Computed values

Task: estimate the ωB97X-D3(BJ) result for gaseous ZrHF3 (name: trifluorohydridozirconium).
Answer: Zr–H separation 1.846 Å, distance between the central Zr atom and a coordinating F atom 1.896 Å, F–Zr–F angle 112 deg and F–Zr–H interatomic angle 107 deg

Q: What does r²SCAN give for Si-site Re (Re_Si) in beta-Si3N4 (μ_tot(q = -2) = 1 μB, μ_tot(q = -3) = 0 μB) (remark: one charge is never the lowest (negative U); such energies were too low in their lab check)?
A: The vertical emission energy for radiative capture of an electron by the defect in charge state -2 is 0.99 eV, the E_abs for electron photoemission to the conduction band from q = -3 (vertical) is 2.63 eV, the vertical luminescence energy for valence-band hole capture, initial defect charge -3 is 2.35 eV and the E_abs for hole photoemission to the valence band from q = -2 (vertical) is 4.00 eV.

Task: estimate the LDA result for wurtzite AlN with Lu on 33.3% of the cation sites ((0001) film at 0% biaxial strain, one quasi-random Al32Lu16N48 cell) (remark: not checked against measurements).
Answer: √(C33^D/ρ) 6.48 km s⁻¹

Task: estimate the HSE06 (relaxed in HSE06) result for an O vacancy in amorphous In-Ga-Zn oxide (In:Ga:Zn = 1:1:2) (remark: a learned potential made the glass; probably too shallow; leaves out levels buried in the valence band; some of its traps are shallow in r2SCAN, and may ionise in a larger cell).
Answer: standard deviation over sites of the occupied Kohn-Sham defect level, charge 0 0.31 eV